Computed values

Task: estimate the r2SCAN result for a Zn atom (bonded to 5 O; to 4 O without the defect; 2.71 Å from the defect) at interstitial H (charge +1; as a hydroxyl; nearest metals Zn at 2.6 Å, Ga at 2.7 Å, In at 2.7 Å, Zn at 2.7 Å and Zn at 2.8 Å) in a-InGaZnO4 obtained at a quenching rate of 270 K ps⁻¹ (remark: such values missed their lab check; a learned potential made the glass).
Answer: C_Q(⁶⁷Zn) 22.8 MHz and electric field gradient asymmetry parameter 0.81